DFT results

Calculations on [MoO3(C2H4NO2)2]2− in water (octahedral, singlet, ligand bound by 2 amine N and 1 carboxyl O; ligand, in any protonation state: glycinate) with B3LYP-D4/C-PCM with 12 explicit outer waters yield a mean Mo–O_carboxyl distance of 2.154 angstrom, a Mo–N(ligand amine) distance (mean) of 2.349 angstrom, a d_avg(Mo=O) of 1.754 angstrom, a hydrogen-bond number N_HB (donor: solute, acceptor: outer waters) of 1 and a number of hydrogen bonds accepted from outer-sphere water molecules of 11.

With B3LYP-D4/C-PCM with 12 explicit outer waters, we obtain for aqueous [MoO2(C3H3O4)(OH)(H2O)] (octahedral, singlet, ligand bound by 2 carboxyl O, protonated at carboxyl O; ligand, in any protonation state: malonate) a mean Mo–O_carboxyl distance of 2.278 angstrom, a d_avg(Mo=O) of 1.702 angstrom, an average Mo–OH bond length of 1.850 angstrom, a ⟨r(Mo–OH2)⟩ of 2.273 angstrom, a hydrogen-bond number N_HB (donor: solute, acceptor: outer waters) of 4 and a number of hydrogen bonds accepted from outer-sphere water molecules of 6.

Calculations on aqueous [MoO2(C2O4)(H2O)2] (octahedral, singlet, ligand bound by 2 carboxyl O; ligand, in any protonation state: oxalate) with B3LYP-D4/C-PCM with 12 explicit outer waters yield a mean Mo–O_carboxyl distance of 2.090 angstrom, a d_avg(Mo=O) of 1.703 angstrom, a ⟨r(Mo–OH2)⟩ of 2.122 angstrom, a hydrogen-bond number N_HB (donor: solute, acceptor: outer waters) of 4 and a number of hydrogen bonds accepted from outer-sphere water molecules of 5.

Calculations on aqueous-phase [MoO3(C2H4NO2)(C2H5NO2)]− (octahedral, singlet, ligand bound by 1 amine N and 2 carboxyl O, protonated at amine N; ligand, in any protonation state: glycinate) with B3LYP-D4/C-PCM with 12 explicit outer waters yield a mean Mo–O_carboxyl distance of 2.281 angstrom, a Mo–N(ligand amine) distance (mean) of 2.320 angstrom, a d_avg(Mo=O) of 1.747 angstrom, a hydrogen-bond number N_HB (donor: solute, acceptor: outer waters) of 3 and a number of hydrogen bonds accepted from outer-sphere water molecules of 8.